At the PBEsol on HSE06 geometries level, a fluorine–fluorine defect pair (F_{O}–F_{O}) in hexagonal germanium(IV) oxide (charge +1, spin 1/2, about C1 symmetry, nucleus: O with 2 Ge at 1.73 to 1.74 Å, 1.73 Å from the atom with the most spin) (remark: this charge is never the stable one) shows a ¹⁷O hyperfine coupling (Axx + Ayy + Azz)/3 of -136 MHz, a uniaxial hyperfine constant b of the oxygen-17 nucleus (A∥ = a + 2b) of -10.1 MHz, a ¹⁷O quadrupolar coupling constant CQ of -8.83 MHz and a site spin magnetisation (Voronoi-cell integration) of 0.070 electrons.
According to hybrid DFT (HSE06), a scandium–carbon defect pair (Sc_{Hf}–C_{O}) in monoclinic hafnium(IV) oxide (charge +1, spin 1, on the O site with 3 Hf at a mean 2.08 Å, about C1 symmetry, nucleus: O with 4 Hf at 2.16 to 2.29 Å, 2.65 Å from the atom with the most spin) (remark: the ground state is unsure) has a ¹⁷O hyperfine coupling (Axx + Ayy + Azz)/3 of -5.10 MHz, a uniaxial hyperfine constant b of the oxygen-17 nucleus (A∥ = a + 2b) of -2.00 MHz, a ¹⁷O quadrupolar coupling constant CQ of -0.76 MHz, a quadrupolar asymmetry parameter ηQ of 0.17, a site spin magnetisation (Voronoi-cell integration) of 0.028 electrons and an atomic s spin population ρs (PAW sphere) of 0.001 electrons.
At the PBEsol on HSE06 geometries level, an yttrium–nitrogen defect pair (Y_{Al}–N_{O}) in sapphire (aluminum(III) oxide) (charge 0, spin 1/2, about C1 symmetry, nucleus: O with 4 Al at 1.86 to 1.97 Å, 2.62 Å from the atom with the most spin) shows a ¹⁷O hyperfine coupling (Axx + Ayy + Azz)/3 of -7.21 MHz, a uniaxial hyperfine constant b of the oxygen-17 nucleus (A∥ = a + 2b) of -7.93 MHz, a ¹⁷O quadrupolar coupling constant CQ of 1.99 MHz and a site spin magnetisation (Voronoi-cell integration) of 0.047 electrons.
At the r2SCAN on HSE06 geometries level, a nitrogen–gallium defect pair (N_{O}–Ga_{Hf}) in ordered Hf0.5Zr0.5O2 (Pc, No. 7) (polar orthorhombic phase, Hf and Zr in alternate (001) planes, charge -1, spin 1/2, on the O site with 2 Hf and 1 Zr at a mean 2.11 Å, about C1 symmetry, nucleus: O with 1 Hf at 2.00 Å, 1 Ga at 2.10 Å and 1 Zr at 2.11 Å, 2.7 Å from the atom with the most spin) (remark: this charge is never the stable one; in a test radical the isotropic part was over 25% off the all-electron value) shows a ¹⁷O hyperfine coupling (Axx + Ayy + Azz)/3 of -6.66 MHz and a uniaxial hyperfine constant b of the oxygen-17 nucleus (A∥ = a + 2b) of -4.24 MHz.